elementary step MoO(OH)Cl₂* → MoOCl₂* + OH* over Mo/Si-terminated MoSi₂(110) (tetragonal phase)
functional: optB88-vdW//rev-vdW-DF2
remark: this method puts whole depositions too far uphill
reaction energy for separately adsorbed reactants and products: 0.00 eV

the reaction CH3CH2OH* → CH3CHOH* + H* on Mo(110) precovered with 2.9 (CH3)3CN per nm², 1.75 nm² cell
functional: r2SCAN+rVV10//rev-vdW-DF2
remark: not checked against measurements
reaction energy for separately adsorbed reactants and products: -0.59 eV

CH₃CCH* → CH₂CCH* + H* step on a θ-CuAl₂(101) slab with mixed Al/Cu termination
functional: optB88-vdW//rev-vdW-DF2
remark: not checked against measurements
reaction energy for separately adsorbed reactants and products: 0.44 eV

reaction Zr(cyclo[CCHCHCHCH])(N(CH3)2)3* → Zr(N(CH3)2)3* + cyclo[CCHCHCHCH]* on Al-terminated D023-ZrAl3(110)
functional: r2SCAN+rVV10//rev-vdW-DF2
remark: this method puts whole depositions too far uphill
reaction energy for separately adsorbed reactants and products: 0.10 eV

the reaction HCOO* → CO2* + H* on Pt(111)
functional: rev-vdW-DF2
remark: not checked against measurements
reaction energy for separately adsorbed reactants and products: -0.35 eV

CCO* → C2* + O* on Rh(211) precovered with 3.7 CHC/nm², simulation cell of 1.07 nm² in the surface plane
functional: r2SCAN+rVV10//rev-vdW-DF2
remark: not checked against measurements; the slab's lower magnetic state isn't used
reaction energy for separately adsorbed reactants and products: 1.09 eV

amorphous SiBCN with 8% H (modelled as Si28B24N54C8H10), reaction B-N + HBr → B-Br + H-N of one molecule with one B-N bond, at one 1.47 Å bond picked for a low product, with the attacked B bonded to 3 N, and the leaving N to 3 B at angles of 96° and 118° to the bond
functional: PBE0-D3(BJ) on r2SCAN+rVV10 geometries
remark: the same calculation in r2SCAN+rVV10 missed its lab check on reaction energies; the glass is a bond-switching model; this glass's gap and easiest reactions may be those of defects; the attacked bond doesn't fully break
reaction energy relative to the gas-phase molecule and the pristine glass (negative = exothermic): -2.14 eV

reaction (EtCp)* → cyclo[C(CHCH3)CHCHCHCH]* + H* on Co/Si-terminated CoSi2(110)
functional: optB88-vdW//rev-vdW-DF2
remark: not checked against measurements
reaction energy for separately adsorbed reactants and products: -0.23 eV

reaction Al(C2H5)(Cp)* → Al(Cp)* + C2H5* on Al/Cu-terminated η2-CuAl(001) (axes b < c < a)
functional: rev-vdW-DF2
remark: this method puts whole depositions too far uphill
reaction energy for separately adsorbed reactants and products: -0.10 eV

reaction N2H4* → 2 NH2* on Ru(0001) precovered with 1.3 cod per nm², 1.59 nm² cell, cod: 1,5-cyclooctadiene
functional: optB88-vdW//rev-vdW-DF2
remark: not checked against measurements
reaction energy for separately adsorbed reactants and products: -1.88 eV

amorphous Si₄O₅N₂ network, reaction Si-N + HCl → Si-Cl + H-N of one molecule with one Si-N bond, one typical 1.73 Å Si–N bond, bonded neighbours: 2 O and 2 N for the target Si, 3 Si for the outgoing N, whose back-bonds lie at 123° and 125° to the bond
functional: rev-vdW-DF2 on r2SCAN+rVV10 geometries
remark: the same calculation in r2SCAN+rVV10 missed its lab check on reaction energies; a learned potential made the glass; the attacked bond doesn't fully break
reaction energy relative to the gas-phase molecule and the pristine glass (negative = exothermic): 0.33 eV

diamond(111) that is otherwise H-covered, reaction NH2* → NH* + H* (decomposition of an adsorbed fragment; the group's H moves to a surface C atom that is two bonds from its site) at two neighbouring top atoms (C-NH2 and bare C), periodic cell with a 0.88 nm² cross section
functional: HSE06-D3(BJ)//r2SCAN+rVV10 with a CCSD(T) cluster correction
remark: not checked against measurements
energy change of the reaction: -0.02 eV

bare cubic TaN(100), distorted, reaction HfCl3* → HfCl2* + Cl* (further dissociation; following HfCl4 → HfCl3* + Cl*; the grafted Hf is bonded to one N of the surface), 1.54 nm² cell
functional: rev-vdW-DF2//r2SCAN+rVV10
remark: not checked against measurements; its electronic state is in doubt; the ideal slab's distortion is peculiar to this cell
E_rxn: 0.48 eV
reaction energy for forming the product at the most favorable site found: 0.19 eV

Si(111), with one Cl on each top Si atom, etch step (*Si)3SiCl + F(g) → Si-F-Si, with the radical bridging the two atoms whose bond has parted (F• breaking the Si-Si back bond), 1.15 nm² cell
functional: r2SCAN+rVV10
remark: not checked against measurements; its electronic state is in doubt
E(product) − E(separated reactants): -2.43 eV

surface reaction CH₂CH_ads → CH₂C_ads + H_ads on RuAl(110), Al/Ru termination
functional: r2SCAN+rVV10//rev-vdW-DF2
remark: not checked against measurements; the slab's lower magnetic state isn't used
reaction energy for separately adsorbed reactants and products: -0.51 eV

SiO₂ (amorphous, OH coverage 4.1 nm⁻²), reaction O-H* + O-B(OEt)2* → (O)2B(OEt)* + EtOH (later ligand exchange; following O-H* + B(OEt)3 → O-B(OEt)2* + EtOH; the grafted B is bonded to one O of the surface), periodic cell with a 1.45 nm² cross section
functional: r2SCAN+rVV10
remark: not checked against measurements; one patch of a glass that a learned potential made
reaction energy to the separated products: 1.04 eV
surface reaction energy before desorption of the gaseous product: 0.63 eV
energy of desorption of the volatile reaction product: 0.42 eV

slab of Ge(111) whose top-layer atoms are each capped with one H, etch step (*Ge)GeF3 + HF(g) + H2O(g) → *GeH + GeF4(g) + H2O(g) (HF breaking the last Ge-Ge back bond, with H2O as the proton's relay; once the site has reacted with 2 HF), periodic slab with a lateral area of 1.25 nm²
functional: HSE06-D3(BJ)//r2SCAN+rVV10 with a ωB97M-V cluster correction
remark: not checked against measurements; may include the relief of strain in an etched pit; other bonds change too; the product probably lies well above its usual form
reaction energy from separated reactants to separated products: 1.29 eV

Ir(211) surface reaction between an adsorbed hfac ligand and CH₃OH* that produces H(hfac)* and CH₃O*, Hhfac: hexafluoroacetylacetone (enol), hfac: hexafluoroacetylacetonate
functional: optB88-vdW//rev-vdW-DF2
remark: not checked against measurements
reaction energy for separately adsorbed reactants and products: -0.36 eV

SiH₄* → SiH₃* + H* on NiSi(111), Ni/Si termination, 1.9 OCH(CH3)CH2NMe2 per nm² precoverage, 1.54 nm² cell, dmap: 1-dimethylamino-2-propoxide
functional: r2SCAN+rVV10//rev-vdW-DF2
remark: not checked against measurements; an adsorbed state may be short-lived; the layer rearranges into a lower form than its reference; the layer has a lower arrangement that the search missed
reaction energy for separately adsorbed reactants and products: -1.32 eV

elementary step AlH(CH₃)₂* → AlH(CH₃)* + CH₃* over the Al/Co termination of CoAl(110) after deposition of 14.3 Al atoms per nm², simulation cell of 0.91 nm² in the surface plane
functional: RPBE//rev-vdW-DF2
remark: this method puts whole depositions too far uphill; it may split as it lands
reaction energy for separately adsorbed reactants and products: -0.56 eV

bare anatase TiO₂(001), etch step F2(g) → F (on 1 O and 2 Ti) + F (on 1 Ti), with the surface's Ti-O parted (F2 breaking its F-F bond), lateral cell area of 1.28 nm²
functional: ωB97M-V//r2SCAN+rVV10
remark: not checked against measurements; the surface is metastable, as it has a lower form
E(product) − E(separated reactants): -3.54 eV

Cl elimination from adsorbed SiH₂Cl₂ to adsorbed SiH₂Cl on Si-terminated NiSi₂(111) already carrying 8.7 Cl/nm², simulation cell of 1.15 nm² in the surface plane
functional: rev-vdW-DF2
remark: not checked against measurements; the surface itself rearranges; the layer rearranges into a higher form than its reference, and a lower one may exist
reaction energy for separately adsorbed reactants and products: 1.70 eV

reaction Hf(MeCp)(NH2)* → Hf(NH2)* + (MeCp)* on Hf/N-terminated HfN(100)
functional: optB88-vdW//rev-vdW-DF2
remark: this method puts whole depositions too far uphill
reaction energy for separately adsorbed reactants and products: 1.25 eV

reaction Ni(C₂H₅)Cl* + H* → NiCl* + C₂H₆* on Al-terminated NiAl(100)
functional: r2SCAN+rVV10//rev-vdW-DF2
remark: this method puts whole depositions too far uphill
reaction energy for separately adsorbed reactants and products: 0.66 eV

C₂H₆(ads) → C₂H₅(ads) + H(ads) on Al-terminated Ni₂Al₃(101̄1)
functional: rev-vdW-DF2
remark: not checked against measurements
reaction energy for separately adsorbed reactants and products: -0.45 eV

amorphous MgSiO₃ network, reaction Si-O + HCl → Si-Cl + H-O of one molecule with one Si-O bond, averaged over 3 representative bonds
functional: PBE0-D3(BJ) on r2SCAN+rVV10 geometries
remark: the same calculation in r2SCAN+rVV10 missed its lab check on reaction energies; a learned potential made the glass; the search is unsure in glasses with a metal; many such bonds gave no path
reaction energy relative to the gas-phase molecule and the pristine glass (negative = exothermic): 1.02 eV

the reaction HCl* → Cl* + H* on Si-terminated NbSi2(10-12) precovered with 5.2 Cl per nm², 1.53 nm² cell
functional: rev-vdW-DF2
remark: not checked against measurements
reaction energy for separately adsorbed reactants and products: -1.02 eV

reaction Zr(CH3)* + H* → Zr* + CH4* on Si-terminated ZrSi2(021) (axes c < a < b)
functional: rev-vdW-DF2
remark: this method puts whole depositions too far uphill
reaction energy for separately adsorbed reactants and products: 0.30 eV

amorphous LaAlO₃ network, reaction Al-O + HF → Al-F + H-O of one molecule with one Al-O bond, single site chosen for a low-energy product: bond length 1.76 Å, Al under attack bound to 4 O, departing O bound to 2 Al and 1 La with angles of 95° and 121° to that bond
functional: r2SCAN+rVV10
remark: this method missed its lab check on reaction energies; a learned potential made the glass; other bonds change too; the search is unsure in glasses with a metal; the molecule falls apart with no barrier; the attacked bond doesn't fully break
reaction energy relative to the gas-phase molecule and the pristine glass (negative = exothermic): -2.16 eV

otherwise clean Si(001)-2×1, with its top layer of Ge, reaction Si2H5* → SiH(SiH3)* + H* (decomposition of an adsorbed fragment; the group's H moves to a surface Ge atom that is two bonds from its site, and its Si atom bonds to a surface Ge atom that is two bonds from its site) at the two atoms of one dimer (Ge-Si2H5 and Ge-H), 2.36 nm² cell
functional: HSE06-D3(BJ)//r2SCAN+rVV10
remark: not checked against measurements; the reference surface relaxed to a lower form
reaction energy for forming the product at the most favorable site found: -0.14 eV

clean (001) facet of m-WO₃, etch step *OH + *OH → *O + H2O(g) (H2O forming from OH and a neighbouring OH; once the site has reacted with 2 HCl), lateral cell area of 1.08 nm²
functional: rev-vdW-DF2//r2SCAN+rVV10
remark: not checked against measurements; other bonds change too; the initial surface may have a lower form
reaction energy to separated products at the most favourable site found: 0.46 eV

CuCl(110), ligand transfer Cl* + Al(CH3)3 → CH3* + AlCl(CH3)2, which hands CH3 to a top Cu atom (originally bonded to 3 Cl), 1.60 nm² cell
functional: ωB97M-V//r2SCAN+rVV10
remark: not checked against measurements; the product has a lower form; the whole slab distorted, so it may not be the real surface
reaction energy from the separated reactants to the separated products: 1.03 eV